Computed values

crystal, system, theory, remark, result
H-decorated O vacancy near the interface of amorphous SiO2 on amorphous InGaZnO4, distance from interface 1 into the amorphous InGaZnO4: 2.2 Å, HSE06, one site in one model; the passivant doesn't stay bonded at the defect; its depth differs with its charge, "net spin magnetic moment in charge state +2 1 μB; d_min of the H atom (bond to O, q = +2) 0.982 angstrom; IAO charge of the H atom, charge state +2 0.38 e; maximum Hirshfeld spin moment on a single atom (Ga), charge state +2 0.33 μB"
dangling bond on Ge bonded to three Ge atoms near the interface of nitrogen-incorporated GeO2 on Ge(001), "d_int = 0.9 Å (in Ge, from interface #2)", HSE06, one site in one model, "net spin magnetic moment in charge state -1 0.00 μB; length of the shortest bond formed by the Ge atom, with Ge, in the -1 charge state 2.532 angstrom; IAO charge of the Ge atom, charge state -1 -0.07 e"
H interstitial near the amorphous Al2O3/amorphous InGaZnO4 interface, "1.7 Å from interface 1 in a-InGaZnO4, bonded to 1 O for q = +1 and to 1 Ga + 1 In for q = -1", HSE06, one site in one model, "net spin magnetic moment in charge state +1 0.00 μB; d_min of the H atom (bond to O, q = +1) 0.963 angstrom; IAO charge of the H atom, charge state +1 0.37 e"
near-interface oxygen vacancy in the a-HfO2/a-InGaZn4O7 stack with 2 La substituted for 2 Hf next to the vacancy, distance from interface 1 into the amorphous HfO2: 0.2 Å, HSE06, one site in one model, net spin magnetic moment in charge state +2 0.00 μB
an O vacancy with added 2 H near the interface of amorphous Al2O3 on amorphous InGaZn4O7, 0.2 Å into the amorphous InGaZn4O7 from interface 2, HSE06, one site in one model; the passivant doesn't stay bonded at the defect, net spin magnetic moment in charge state +4 0.00 μB
"isolated NO molecule on defect-free, free-standing hexagonal bilayer SiO2", activated complex for permeation, rev-vdW-DF2 on r2SCAN+rVV10 geometries, -, net magnetic moment 1 μB
H interstitial near the SiO2–Si(111) interface, "interface 2, 2.5 Å deep in Si, 2 bonded Si neighbours when charged +1, 1 when charged -1", HSE06, one site in one model, "net spin magnetic moment in charge state +1 0.00 μB; d_min of the H atom (bond to Si, q = +1) 1.586 angstrom; IAO charge of the H atom, charge state +1 -0.13 e"
extra lanthanum atom in amorphous hydrogenated silicon carbide (a-SiC:H) with H content of 42%, "charge: +1, configurational average over supercells", r²SCAN, the glass is a bond-switching model, net magnetic moment (spin) before the hop 0 μB; closest-atom distance from La at the starting site for migration 2.17 angstrom; initial-state strain energy of the glass matrix for migration 4.06 eV
H interstitial near the amorphous ZrO2/amorphous SiO2 interface, "distance to interface 1 = 0.8 Å, in a-SiO2, CN(O) = 1 at q = +1, CN(Zr) = 1 at q = -1", HSE06, one site in one model, "net spin magnetic moment in charge state -1 0.00 μB; d_min of the H atom (bond to Zr, q = -1) 1.813 angstrom; IAO charge of the H atom, charge state -1 -0.26 e"
oxygen vacancy near the interface of a HfO2/SiO2 bilayer on (001)-oriented Si0.75Ge0.25 strained to the lattice parameter of Si, "0.1 Å into the amorphous SiO2 from interface 1, the upper (001) face of Si0.75Ge0.25 against SiO2, at a site bonded to 2 Si", HSE06, one site in one model, "net spin magnetic moment in charge state 0 0.00 μB; d(Si–Si), shortest across the vacancy in the 0 charge state 2.50 angstrom"
an O vacancy near the interface of amorphous HfO2 on amorphous In3GaZn2O8, "1.7 Å into the amorphous In3GaZn2O8 from interface 1, at a site bonded to 1 Ga + 2 In + 1 Zn", HSE06, one site in one model, net spin magnetic moment in charge state 0 0.00 μB; closest Ga···Zn approach across the vacancy at charge state 0 2.78 angstrom
near-interfacial Sn-on-In defect (H added) in Al2O3 (amorphous) on In2O3(001) (bixbyite), located in bixbyite-type In2O3 at a distance of 0.9 Å from interface 1, HSE06, one site in one model, net spin magnetic moment in charge state 0 0.00 μB